Simulation summary

At the r²SCAN level, substitutional Mg on an Hf site near the amorphous HfO2/amorphous InGaZn4O7 interface (0.7 Å into the amorphous HfO2 from interface 1, at a site bonded to 5 O) (remark: one site in one model; shallow levels aren't counted) shows a stable charge state at the a-InGaZn4O7 VBM of 2 e and a q at E_F = E_CBM of amorphous InGaZn4O7 of -2 e.